First-principles data

According to MS-PBEl, Hg substituting for Zn (site 1 of 4) in BeZn7Te8 (Amm2) (1 in 14) (remark: doubtful: it includes the strain energy of another functional's geometry) has a substitution energy of 0.5 eV.

At the PBEsol level, a Cd-for-Sb substitution (8-fold site) in MnSrSb2 (P4/nmm) (substitution level 1/16) (remark: not the ground state; doubtful) shows a substitution energy of 0.5 eV.

According to PET-OMat-S (machine-learned potential), Tl substituting for Al (site 2 of 2) in Sc12InAl3 (P4/mmm) (1 in 6) has a substitution energy of 0.2 eV.

According to MACE-MPA-0 (machine-learned potential), an Al-for-Ga substitution in GaRh2LaGe (I4mm) (substitution level 1/5) has a substitution energy of -0.2 eV.

According to r2SCAN+D3(BJ), a Sc-for-W substitution in triclinic copper(II) tungstate (substitution level 1/4) (remark: not the ground state; doubtful: it includes the strain energy of another functional's geometry) has a substitution energy of 1.4 eV.

According to HSE06, an In-for-Pb substitution in Pb2SrTe3 (C2/m) (substitution level 1/10) has a substitution energy of 0.8 eV.

At the MACE-MPA-0 (machine-learned potential) level, an Au-for-Pt substitution (next to 6 Mg and 3 Sc) in PtScMg (P31m) (substitution level 1/18) shows a substitution energy of 0.8 eV.

According to AM05, a Ni-for-Co substitution in ZnCoY2 (Fm-3m) (substitution level 1/8) (remark: doubtful: it includes the strain energy of another functional's geometry) has a substitution energy of -0.5 eV.

At the PBEsol level, Au substituting for Ni in Y5NiPb3 (P63/mcm) (1 in 4) shows a substitution energy of -0.8 eV.

At the r2SCAN level, a Si-for-As substitution (site 2 of 4) in Al5As4Sb (Cm) (substitution level 1/20) shows a substitution energy of 2.2 eV.

At the vdW-DF-cx level, a Rb-for-Ba substitution in double perovskite OsNiBa2O6 (substitution level 1/8) (remark: doubtful: it includes the strain energy of another functional's geometry) shows a substitution energy of 3.4 eV.

According to PET-OMat-S (machine-learned potential), a P-for-N substitution in cubic indium(III) nitride (substitution level 1/16) has a substitution energy of 0.4 eV.